Computed values

PBEsol, fully quasi-harmonic predicts that full-Heusler Fe2NbAl [Fm-3m] has a fully quasi-harmonic average linear thermal expansivity at 300 K using the PBEsol functional of 7.1 10⁻⁶/K.